{"compound": "Sn5Ge7", "space_group": "P3", "system": "substitutional Al on the Sn site (Al_{Sn}) (next to 1 Ge and 3 Sn), substitution level 1/15", "method": "PBEsol", "substitutional energy [eV]": 0.17}
{"compound": "Cd4AsSe2I", "space_group": "I-42m", "system": "Te substituting for Se, 1 in 8", "method": "LDA", "remark": "doubtful: it includes the strain energy of another functional's geometry", "substitutional energy [eV]": 0.48}
{"compound": "α-germanium(II) selenide", "space_group": "Pnma", "system": "substitutional Cd on the Ge site (Cd_{Ge}), substitution level 1/16", "method": "HSE06", "remark": "doubtful: it includes the strain energy of another functional's geometry", "substitutional energy [eV]": -0.26}
{"compound": "Sc5AgSe8", "space_group": "I-4m2", "system": "Lu substituting for Sc (4-fold site), 1 in 10", "method": "PET-OMAD-S+D3(BJ) (machine-learned potential)", "substitutional energy [eV]": 0.18}
{"compound": "phi-AgIn2", "space_group": "I4/mcm", "system": "Ti substituting for In, 1 in 16", "method": "r2SCAN+rVV10", "remark": "doubtful", "substitutional energy [eV]": 0.61}
{"compound": "SrLaAuGe", "space_group": "F-43m", "system": "substitutional Si on the Ge site (Si_{Ge}), substitution level 1/8", "method": "HSE06", "remark": "doubtful: it includes the strain energy of another functional's geometry", "substitutional energy [eV]": 0.51}
{"compound": "W3Se2Te4", "space_group": "P3m1", "system": "substitutional Sb on the Se site (Sb_{Se}) (site 2 of 2), substitution level 1/8", "method": "r2SCAN", "remark": "doubtful: it includes the strain energy of another functional's geometry", "substitutional energy [eV]": 1.95}
{"compound": "ZrGe2O6", "space_group": "C2/c", "system": "substitutional Sc on the Zr site (Sc_{Zr}), substitution level 1/4", "method": "PBEsol", "substitutional energy [eV]": 2.66}
{"compound": "molybdenum hemicarbide", "space_group": "P-31m", "system": "substitutional Re on the Mo site (Re_{Mo}), substitution level 1/18", "method": "r2SCAN", "substitutional energy [eV]": 0.51}
{"compound": "Mo2Sb3", "space_group": "C2/m", "system": "substitutional Sn on the Sb site (Sn_{Sb}) (site 3 of 3), substitution level 1/18", "method": "r2SCAN+rVV10", "remark": "doubtful: it includes the strain energy of another functional's geometry", "substitutional energy [eV]": 0.07}
{"compound": "B1 hafnium(IV) carbide", "system": "substitutional Ni on the Hf site (Ni_{Hf}), substitution level 1/16", "method": "r2SCAN", "substitutional energy [eV]": 6.05}
{"compound": "Mg2La3Al7", "space_group": "R-3m", "system": "substitutional Zn on the Al site (Zn_{Al}) (7-fold site), substitution level 1/28", "method": "HSE06", "substitutional energy [eV]": 0.05}
{"compound": "delta-FeAl3Si2", "space_group": "Pbcn", "system": "substitutional Ge on the Al site (Ge_{Al}) (10-fold site), substitution level 1/12", "method": "PBEsol", "substitutional energy [eV]": 0.57}
{"compound": "Mg2Cd2STe3", "space_group": "P1", "system": "As substituting for Te (next to 3 Cd and 1 Mg), 1 in 12", "method": "r2SCAN", "substitutional energy [eV]": 1.73}
{"compound": "TlSe-type InGaTe2", "system": "substitutional Si on the Ga site (Si_{Ga}), substitution level 1/8", "method": "LDA", "remark": "doubtful: it includes the strain energy of another functional's geometry", "substitutional energy [eV]": 1.11}
{"compound": "TiSiC2", "space_group": "P63mc", "system": "substitutional In on the Si site (In_{Si}), substitution level 1/8", "method": "r2SCAN", "substitutional energy [eV]": 3.28}